[r²SCAN+rVV10] H-terminated InP(001)-(2×2), reaction GaCl(g) → GaCl* (adsorption of a growth species), one H on each dimer, 1.39 nm² cell (remark: not checked against measurements): adsorption energy (negative if bound) = -0.94 eV
[harmonic transition-state theory on RPBE//rev-vdW-DF2] MoO₂(NH₃)* → MoO(NH₃)* + O* on the Mo/N-terminated β-Mo₂N(001) surface: log10 of the forward rate constant in s⁻¹ (200 °C) = -2.8, log10 of the forward rate constant in s⁻¹ (300 °C) = -0.2, log10 of the forward rate constant in s⁻¹ (400 °C) = 1.7, log10 of the backward rate constant in s⁻¹ (300 °C, per site at unit coverages) = 11.8
[HSE06 ΔSCF on r²SCAN geometries] amorphous indium zinc oxide with an atomic In:Zn ratio of 1:3, O atom (neighbours Zn at 1.95 Å (which has 4 O), Zn at 2.01 Å (4 O), Zn at 2.01 Å (3 O), In at 2.08 Å (5 O); 2.77 Å from the defect) at an O vacancy (charge 0; the missing O was bonded to 1 In and 3 Zn; nearest metals Zn at 1.6 Å, Zn at 1.8 Å, In at 1.9 Å, Zn at 3.1 Å and Zn at 3.2 Å) (remark: not checked against measurements; a learned potential made the glass; it may ionize in a larger cell): core-level O 1s binding-energy shift (relative to its element's mean in the defect-free film) = 0.03 eV
[PBEsol ΔSCF on r²SCAN+rVV10 geometries] bare Co(0001), O atom (bonded to C; one of 3 alike) of intact adsorbed Mo(CO)6, coverage 1.19 per nm² (remark: not checked against measurements; at best metastable, as a reacted form is lower; a charge-transfer final state, so the main line may lie higher): core-level O 1s binding-energy shift (relative to O bonded to C in gaseous hexacarbonylmolybdenum, after adding the adsorbate-free surface's work function) = -2.27 eV
[r²SCAN+rVV10] amorphous InGaZnO₄ with 6.9×10¹⁴ OH/cm², reaction HfCl4 → HfCl3* + Cl* at a full inhibitor layer of aniline (bound by aniline + OH* → C6H6N* + H2O; 4.3 per nm²), supercell area of 1.16 nm² (remark: not checked against measurements; one patch of a glass that a learned potential made; the slab has a lower form): reaction energy (from the separated reactants to the adsorbed products) = 0.12 eV
[r²SCAN ΔSCF on r²SCAN+rVV10 geometries] bare Mo(110) slab, Cl atom (bonded to Al, and to Mo of the surface) of intact adsorbed AlMe2Cl, 0.89 nm⁻² coverage (remark: its lab check passed, but had no case like this; at best metastable, as a reacted form is lower): core-level Cl 2p3/2 binding energy (from the Fermi level, calibrated to one measured line) = 199.02 eV
[scalar-relativistic r²SCAN] Be–Ti pair (neutral atoms, isolated), lowest electronic state found, unrestricted calculation: net number of unpaired spins (0.3 Å apart) = 0.00, net number of unpaired spins (0.35 Å apart) = 0.00, net number of unpaired spins (0.4 Å apart) = 0.00, net number of unpaired spins (0.45 Å apart) = 0.00, net number of unpaired spins (0.5 Å apart) = 0.00, net number of unpaired spins (0.6 Å apart) = 0.00
[PBEsol + Boltzmann transport with a constant relaxation time] Au4 In6 Rb1 in P-6m2, relaxed using the r2SCAN functional (remark: the same calculation in r2SCAN missed its lab check on Hall coefficients for a constant mean free path): ordinary weak-field Hall coefficient at 295 K (negative if electron-like) (field along a) = 0.953 ×10⁻¹⁰ m³/C, ordinary weak-field Hall coefficient at 295 K (negative if electron-like) (field along c) = 6.40 ×10⁻¹⁰ m³/C, ordinary weak-field Hall coefficient at 295 K (negative if electron-like) (averaged over directions) = 2.77 ×10⁻¹⁰ m³/C
[r²SCAN on r²SCAN+rVV10 geometries] porous methylated silica glass (SiCOH) containing two CH3 groups per three Si (modeled by Si₂₇C₁₈O₄₅H₅₄), reaction Si-O + H2O → Si-OH + H-O of one molecule with one Si-O bond, one typical bond, r = 1.63 Å, θ(Si–O–Si) = 134°, nearest neighbors of attacked Si: 3 O and 1 C, of leaving O: 2 Si (remark: the same calculation in r2SCAN+rVV10 missed its lab check on reaction energies; the glass is a bond-switching model): reaction energy (from the free gas and the empty glass, negative if favourable) = -0.05 eV
[r²SCAN] LiTaO3 in R3c, LiNbO3-type structure, in compression along [2-1-10], other stresses relaxed: true compressive stress (at 12% compressive strain) = 23.8 GPa, true compressive stress (at 14% compressive strain) = 25.9 GPa, true compressive stress (at 15.4% compressive strain) = 26.3 GPa, true compressive stress (at 16% compressive strain) = 26.3 GPa, true compressive stress (at 17% compressive strain) = 25.8 GPa, true compressive stress (at 18% compressive strain) = 23.4 GPa
[r²SCAN with HSE06 band edges] Al7 N8 Sc1 in Cm, hydrogen-for-nitrogen substitution (H_N), ordered alloy, site 4b, coordination 3 Al + 1 Sc, mean host bond length 1.91 Å, pure-element chemical potentials (remark: not checked against measurements): formation energy with Fermi level in mid gap = 4.12 eV, most stable charge with Fermi level in mid gap = 2 e
[ωB97M-V//r²SCAN+rVV10] amorphous HfO₂ surface with an F coverage of 6.7 nm⁻², reaction Hf* + 4 F* + 2 Hhfac(g) → Hf vacancy + HfF2(hfac)2(g) + 2 HF(g) at a top Hf atom (originally bonded to 5 F and 1 O), cell area 1.19 nm² (remark: r2SCAN+rVV10 missed its lab check on which materials etch; one patch of a glass that a learned potential made; the surface is metastable, as it has a lower form): overall reaction energy per atom removed = 3.85 eV
[HSE06 on r²SCAN geometries] amorphous gallium zinc oxide with an atomic Ga:Zn ratio of 1:5, O atom (bonded to 1 Ga and 3 Zn; 2.87 Å from the defect) at an O vacancy holding two H (charge 0; as two H on metals; the missing O was bonded to 2 Ga and 1 Zn; nearest metals Ga at 1.7 Å, Zn at 1.9 Å, Ga at 2.9 Å, Zn at 3.4 Å and Zn at 3.6 Å) (remark: such values missed their lab check; a learned potential made the glass; includes a lasting rearrangement of the glass): quadrupole coupling C_Q of ¹⁷O = 1.73 MHz
[PBEsol] wurtzite-type AlN with calcium substituted on 12.5% and silicon on 12.5% of the cation sites, zero external stress, random alloy modelled by one Al₃₆Ca₆Si₆N₄₈ SQS (remark: not checked against measurements): lattice constant a = 3.172 Å, lattice constant c = 5.053 Å
[r²SCAN+rVV10] O-deficient, Ba-doped monoclinic Hf₀.₅Zr₀.₅O₂ (P21/c), 3.12% of cation sites holding Ba and 1.56% of O sites empty for charge neutrality, ε_xx = ε_yy = -2% referred to the polar phase's (001) plane, this phase's own lowest-energy orientation, one SQS realization, Zr₁₆Hf₁₅BaO₆₃: density = 8.094 g/cm³, effective polar phonon frequency = 358 cm-1
[RPBE on PBEsol geometries] Au in Fm-3m, W_Au at the 60° 1/2⟨110⟩ dislocation, b = 1/2⟨110⟩, line direction ⟨110⟩, slip plane (111), defect spacing of 8.7 Å along the line (remark: the same calculation in r2SCAN missed its lab check in other metals; only the best place tried, as it's hardly bound or is repelled): binding energy to the dislocation (positive if they attract) = -0.01 eV
[optB88-vdW//rev-vdW-DF2] CH₃N(CH₃)CH₂CHN(CH₃)CH₃ on the Al/Co-terminated (110) surface of CoAl (remark: the same calculation in rev-vdW-DF2 missed its lab check): formation energy (against CH4(g), NH3(g) and H2(g)) = 4.51 eV
[HSE06 at r²SCAN's lattice] Si, tin–nitrogen complex (Sn_Si–Nᵢ), charge 0, Cs symmetry, local vibrational mode: the 2nd highest of 3: harmonic wavenumber (64-site cell, one k-point) = 794 cm-1
[ωB97M-V/SMD//B3LYP-D4 with no outer waters] Ir(OH)(H₂O)₅²⁺ (aq), octahedral, S = 0: Wiberg bond order from Ir to hydroxide = 0.58, lowest Wiberg bond order from Ir to water = 0.28, highest Wiberg bond order from Ir to water = 0.38
[rev-vdW-DF2] single tantalum atom substituted into the aluminum lattice 4.7 Å beneath the (111) face (remark: this method missed its lab check on pure metals): substitution energy (Ta taken from solid Ta, Al returned to solid Al) = -0.83 eV
[RPBE on PBEsol geometries] W in Im-3m, Zr on W's site at the 1/2⟨111⟩ screw dislocation, Burgers vector 1/2⟨111⟩, line along ⟨111⟩, one defect per 8.2 Å of line (remark: the same calculation in r2SCAN missed its lab check): binding energy to the dislocation (positive if they attract) = 0.13 eV
[HSE06 (partly with r²SCAN force constants) + T-matrix and Boltzmann transport] beta-Ga₂O₃ in C2/m, hydrogen-for-oxygen substitution (H_O), 3-fold O site (bonded to 2 tetrahedral Ga), q = +1, without phonon–carrier scattering, defect density 1e20 cm⁻³ (remark: the same calculation in r2SCAN missed its lab check on dopants that give free carriers; the defect's scattering is probably a little low): mean phonon-defect scattering rate (1.5 THz) = 0.93 ns⁻¹, mean phonon-defect scattering rate (2 THz) = 3.1 ns⁻¹, mean phonon-defect scattering rate (3 THz) = 32 ns⁻¹, mean phonon-defect scattering rate (4 THz) = 48 ns⁻¹, mean phonon-defect scattering rate (6 THz) = 50 ns⁻¹
[LAK on r²SCAN geometries] amorphous indium gallium oxide with an atomic In:Ga ratio of 3:1, In atom (bonded to 5 O; 3.58 Å from the defect) at an O vacancy (charge +2; the missing O was bonded to 1 In and 2 Ga; nearest metals Ga at 2.1 Å, In at 2.3 Å, Ga at 2.8 Å, In at 3.4 Å and Ga at 3.4 Å) (remark: such values missed their lab check, which had only other elements; a learned potential made the glass; includes a lasting rearrangement of the glass): quadrupole coupling C_Q of ¹¹⁵In = -322 MHz
[PBEsol (partly with r²SCAN force constants) + T-matrix and Boltzmann transport] In1 N1, hydrogen-for-nitrogen substitution (H_N), defect charge +2, conc. 1E20 cm-3, w/o free-carrier scattering, directional avg. (remark: the same calculation in r2SCAN missed its lab check on dopants that give free carriers; the defect's scattering is probably a little low; the host's gap nearly or wholly closes in this functional; rough, as an atom is too loosely held to be harmonic): lattice thermal conductivity at 200 K = 52.6 W/(m K), lattice thermal conductivity at 400 K = 31.4 W/(m K), lattice thermal conductivity at 600 K = 23.0 W/(m K)
[r²SCAN] Al1 Cu3 in Pmmn, copper self-interstitial (Cuᵢ), cell chosen so that a < b (remark: this method missed its lab check on diffusion in compounds): migration barrier (along a) = 0.10 eV, activation energy of diffusion, formation plus migration (along a, stoichiometric crystal at 300 °C) = 3.34 eV, migration barrier (along b) = 0.07 eV, activation energy of diffusion, formation plus migration (along b, stoichiometric crystal at 300 °C) = 3.31 eV, migration barrier (along c) = 0.19 eV, activation energy of diffusion, formation plus migration (along c, stoichiometric crystal at 300 °C) = 3.44 eV
[RPBE on r²SCAN geometries] Al interstitial in a-Ti₃₈B₂₅N₃₇, geometry-optimized from the largest cavities, site average (remark: the same calculation in r2SCAN missed its lab check; a learned potential made the glass; some hops end in hardly any well; other atoms move most in some hops; single hops understate the barrier to diffusion): barrier of the easiest single hop = 1.61 eV, solution energy at the easiest hop's saddle (against bulk Al) = 1.76 eV
[transition-state theory on HSE06-D3(BJ)//r²SCAN+rVV10] α-cristobalite SiO2(101) with 4.9 single silanols per nm², reaction O-H* + MoOCl4 → O-MoOCl3* + HCl, 1.63 nm² cell, gas at 10 Pa (remark: r2SCAN+rVV10 missed its lab check on sticking probabilities; a lower path may exist): log10 of the net rate per site in s⁻¹, ignoring competing reactions (150 °C) = 2.4, log10 of the net rate per site in s⁻¹, ignoring competing reactions (250 °C) = 1.8, log10 of the net rate per site in s⁻¹, ignoring competing reactions (350 °C) = 1.4, log10 of the net rate per site in s⁻¹, ignoring competing reactions (450 °C) = 1.2
[LDA] a bilayer of H-WSTe (S-W-Te from the bottom) on MoSe2 in AbA BaB stacking, sites lettered from the bottom, anions in capitals, strained to a common lattice (remark: not checked against measurements): interlayer spacing between the facing atomic planes = 2.987 Å, electrostatic potential step (vacuum above minus below) = 1352.6 mV, interlayer shear mode of rigid layers = 17.1 cm-1, interlayer breathing mode of rigid layers = 30.5 cm-1
[harmonic transition-state theory on rev-vdW-DF2] Zn(C₂H₅)Cl(ads) → Zn(C₂H₅)(ads) + Cl(ads) on the Ir(111) surface (remark: this method missed its lab check on barriers): log10 of the backward rate constant in s⁻¹ (300 °C, per site at unit coverages) = 10.6, log10 of the reaction probability per collision from the gas (300 °C) = 0.0
[r²SCAN-D4//ωB97X-D3(BJ)] the gas-phase dissociative ionization e⁻ + GaMe3(PMe3) → GaMe2(PMe3) + CH3⁺ + 2 e⁻ (remark: not checked against measurements): thermochemical threshold energy at 0 K = 13.10 eV
[PBE0-D3(BJ)//ωB97X-D3(BJ)] gas-phase dissociative ionization e⁻ + Rh(allyl)(CO)2 → Rh(allyl)(CO) + CO⁺ + 2 e⁻ (remark: not checked against measurements): thermochemical threshold energy at 0 K = 16.00 eV
[ωB97X-D3(BJ)] vapor-phase conversion of Co(CO)₃ into Co(SiH₂Cl)Cl(CO)₃ via SiH₂Cl₂ oxidative addition: Hirshfeld charge on the Co in the first reactant = 0.06 e, Si-Cl distance (reacting bond in the second reactant) = 2.04 Å, Si-Cl Mayer bond order (reacting bond in the second reactant) = 1.18, Hirshfeld charge on the Si in the second reactant = 0.35 e